Calculated properties

Formula & Symmetry & Case & Functional & Remark & Reduction of the lattice thermal conductivity at 300 K [%] & Added thermal resistivity at 300 K [m K/kW] \\
\hline
gallium nitride (GaN) & - & Rh atom occupying a Ga lattice site, +2 charge state, 1 × 10²⁰ defects per cm³, excluding scattering by free carriers, isotropic average & HSE06 (partly with r2SCAN force constants) + T-matrix and Boltzmann transport & the same calculation in r2SCAN missed its lab check on dopants that give free carriers; the defect's scattering is probably a little low; from a small supercell, whose images affect the defect strongly & 43 & 3.2 \\
zinc-blende GaAs & F-43m & Sb on Ga's site, charge +2, no free-carrier scattering, 1e20 defects/cm³ & HSE06 (partly with r2SCAN force constants) + T-matrix and Boltzmann transport & the same calculation in r2SCAN missed its lab check on dopants that give free carriers; the defect's scattering is probably a little low; the change in the bonds probably reaches beyond the atoms calculated; from a small supercell, whose images affect the defect strongly & 23 & 6.4 \\
3C-SiC & F-43m & Ni on Si's site, charge -1, 3 unpaired electrons, no free-carrier scattering, 1e20 defects/cm³ & HSE06 (partly with r2SCAN force constants) + T-matrix and Boltzmann transport & the same calculation in r2SCAN missed its lab check on dopants that give free carriers; the defect's scattering is probably a little low; leaves out scattering by the defect's spin or reorientation; may not be converged in the phonon mesh; from a small supercell, whose images affect the defect strongly & 51 & 1.9 \\
carbon (C) & No. 227 & As interstitial, defect charge +1, spin moment 2 μ$_B$, concentration 1·10²⁰ cm⁻³, neglecting scattering by free electrons and holes & r2SCAN + T-matrix and Boltzmann transport & this method missed its lab check on dopants that give free carriers; leaves out scattering by the defect's spin or reorientation & 84 & 2.2 \\
zinc-blende aluminum phosphide & No. 216 & O atom occupying a P lattice site, q = +1, O relaxed off-site, no electron–phonon scattering, defect density 1e20 cm⁻³ & HSE06 (partly with r2SCAN force constants) + T-matrix and Boltzmann transport & the same calculation in r2SCAN missed its lab check on dopants that give free carriers; the defect's scattering is probably a little low & 52 & 10 \\
zinc-blende BP & F-43m & interstitial Si, charge +2, no free-carrier scattering, 1e20 defects/cm³ & HSE06 (partly with r2SCAN force constants) + T-matrix and Boltzmann transport & the same calculation in r2SCAN missed its lab check on dopants that give free carriers; from a small supercell, whose images affect the defect strongly; the force constants are rough & 61 & 2.9 \\
magnesium oxide (MgO) & - & La atom occupying a Mg lattice site, defect charge +1, concentration 1e20 cm⁻³, carrier-phonon scattering not included & r2SCAN + T-matrix and Boltzmann transport & this method missed its lab check on dopants that give free carriers; the defect's scattering is probably a little low & 37 & 11 \\
boron nitride (BN) & No. 216 & Zn atom occupying a B lattice site, defect charge -1, concentration 1e20 cm⁻³, carrier-phonon scattering not included & r2SCAN + T-matrix and Boltzmann transport & this method missed its lab check on dopants that give free carriers; the defect's scattering is probably a little low & 57 & 1.7 \\